Calculated properties

- Sn2As2Se5 [P-3m1], sulfur substitutional on selenium (SSe) (next to 3 As), substitution level 1/20: HISS (remark: doubtful: the cells may differ in a second way, such as a distortion that only some of them made, so their differences needn't come from the stated change) calculated widest gap in the density of states around EF 0.431 eV
- LaRu2B2(010) slab [Fddd], 9.1 Å thin film: HSE03 DOS within ~0.2 eV of EF 0.432 states/eV per atom
- Sr5Pd2Ag [Fmmm], neutral strontium vacancy (VSr) (4-fold site), 32-atom supercell, elemental reference states: hybrid DFT (HSE06) (remark: doubtful: it includes the strain energy of another functional's geometry) E_form 0.52 eV
- MoB [C2/c], gold substitutional on molybdenum (AuMo), substitution level 1/14: r²SCAN-L DOS within ~0.4 eV of EF 0.437 states/eV per atom
- Pd6CuGa [P4/mmm], neutral gallium-on-copper antisite defect (GaCu), 32-atom supercell, elemental reference states: PET-OMat-S (machine-learned potential) E_form -1.49 eV
- In8AlGaAs10 [Cm]: MACE-MPA-0+D3(BJ) (machine-learned potential) GH 22.34 GPa, modulus of elasticity (Hill average) 59.64 GPa, highest Γ-point phonon frequency of the simulation cell 347.0 cm^-1, alloy formation enthalpy from the Imm2 parent compounds In4AlAs5 and In4GaAs5 0.143 meV/atom, Hill-averaged Poisson ratio 0.335, calculated Vickers hardness (empirical relation) 3.373 GPa
- MgLaZn [P31m], nickel substitutional on zinc (NiZn) (next to 6 La and 3 Mg), substitution level 1/9: MS0 DOS within ~0.4 eV of EF 0.825 states/eV per atom
- InGaNSb [Pmn21]: r²SCAN+D4 DOS within ~0.4 eV of EF 0.151 states/eV per atom